{"compound": "non-crystalline In-Ga oxide of metal composition In:Ga = 1:5", "system": "Ga atom (neighbours O at 1.81, 1.84 and 1.87 Å; H at 1.57 Å; nearest metal Ga at 2.94 Å; 1.57 Å from the defect) at interstitial H (charge -1; as H on metal; nearest metals Ga at 1.6 Å, Ga at 2.3 Å, Ga at 2.4 Å, Ga at 2.9 Å and In at 3.2 Å)", "method": "HSE06 ΔSCF on r2SCAN geometries", "remark": "not checked against measurements; a learned potential made the glass; usually not the lowest form at this charge; without the cell's charged background, about 0.2 eV higher per unit of positive charge", "gallium 2p core-level binding energy minus its mean value in the film without defects [eV]": -0.40}
{"compound": "monoclinic Ga2O3", "system": "O_i–Zr_Ga center, charge -1, on the Ga site with 6 O at 1.94 to 2.07 Å, atom: Ga with 5 O at 1.89 to 1.91 Å, 1.9 Å from the defect", "method": "HSE06 ΔSCF on r2SCAN geometries", "remark": "such values missed their lab check, which had only other elements", "Ga 2p XPS chemical shift vs. the equivalent site in the defect-free crystal [eV]": -0.96, "Ga 2p core-level shift with respect to the site-averaged pristine bulk value [eV]": -0.92}